diamond cubic Si (space group Fd-3m), S on Si's site, charge +1, 1 unpaired electron by PBEsol (remark: from a small supercell, whose images affect the defect strongly) -> distance from S to Si (the 3 nearest Si) 2.43 Å, stretching force constant between S and Si (the 3 nearest Si) 1.1 eV/Å², distance from S to Si (the 4th nearest Si) 2.45 Å, stretching force constant between S and Si (the 4th nearest Si) 1.7 eV/Å²